First-principles data

Si(111) with singly terminated top-layer atoms (7.8 per nm² carrying Cl instead of H, any others keeping H), recoil ejection of SiCl from the surface, surface-normal impulse toward the vacuum on all of SiCl, linked to the slab by 3 Si–Si bonds, its Si located 2.06 Å below the uppermost atom, 1.15 nm² cell at 0 K / r2SCAN molecular dynamics (remark: this method missed its lab check on differences between elements' cohesive energies; the threshold for a recoil of one of its atoms alone could be quite different) / threshold recoil energy: 8.32 eV / ratio of the threshold recoil energy to the frozen-atom removal energy: 1.35
(Zn, Hf)-codoped w-GaN with Zn on 8.33% and Hf on 8.33% of cation sites, (0001) film, εxx = εyy = 0%, single SQS cell (Ga40Zn4Hf4N48) / PBEsol (remark: the same calculation in HSE06 missed its lab check) / calculated band gap (counting any defect levels): 1.58 eV
uncovered TiN(100) compared with amorphous SiO2 having an OH density of 4.1 nm⁻², initial uptake of tricarbonyl(trimethylenemethane)ruthenium after the inhibitor (tert-butyl)(dimethylamino)dimethylsilane (100 Pa; a full layer wherever it stays), precursor pressure of 10 Pa / transition-state theory on rev-vdW-DF2//r2SCAN+rVV10 (no better than guessing on published processes) (remark: this method missed its lab check on sticking probabilities; first steps on ideal surfaces, not a film's selectivity; one patch of a glass that a learned potential made; the limits are for a further step that takes 1 s or no time; the reference surface relaxed to a lower form; the slab has a lower form; this approach missed its lab check on selectivity; uptake on SiO2 is rough) / lower limit of log10 of the uptake rate on TiN(100) over that on SiO2 (150 °C): 13.9 / lower limit of log10 of the uptake rate on TiN(100) over that on SiO2 (250 °C): 8.9 / upper limit of log10 of the uptake rate on TiN(100) over that on SiO2 (150 °C): 24.4 / upper limit of log10 of the uptake rate on TiN(100) over that on SiO2 (250 °C): 20.4
Al(CH3)2 adsorbed on Al/Ni-terminated NiAl(110) precovered with 2.4 (Cp) per nm², 1.64 nm² cell / optB88-vdW//rev-vdW-DF2 (remark: the same calculation in rev-vdW-DF2 missed its lab check on clean surfaces; the search may have missed a lower arrangement of the layer) / formation energy (against Al(s), CH4(g) and H2(g)): 0.11 eV
a-Si:H with 10 at.% H (H12Si108 model), one Ne atom, migration bottleneck of one amorphous cell, 9 Si in the ring, nearest atom of the unperturbed glass 2.25 Å from the centre, shortest contact Ne···Si = 2.47 Å / r2SCAN+rVV10 (remark: not checked against measurements; a learned potential made the glass) / barrier to permeation (highest point of the easiest path through the glass, relative to the free gas): 2.63 eV / barrier to diffusion (highest point of the easiest path through the glass, relative to the lowest site): 2.69 eV / zero-point correction to the barrier to permeation: 0.04 eV
Rh(C2H4)Cp adsorbed on Rh(211) / RPBE//rev-vdW-DF2 (remark: the same calculation in rev-vdW-DF2 missed its lab check) / formation energy (against Rh(s), CH4(g) and H2(g)): 7.87 eV
the gas-phase dissociative ionization e⁻ + InMeCl2 → InMeCl⁺ + Cl + 2 e⁻ / B2GP-PLYP-D3(BJ)//ωB97X-D3(BJ) (remark: not checked against measurements) / thermochemical threshold energy at 0 K: 10.80 eV
Si2ON2 [Cmc21], Hf on Si's site, with the pure elements as reservoirs / r2SCAN with HSE06 band edges (remark: not converged with the cell's size; not checked against measurements) / formation energy with Fermi level in mid gap: 0.25 eV / most stable charge with Fermi level in mid gap: 0.00 e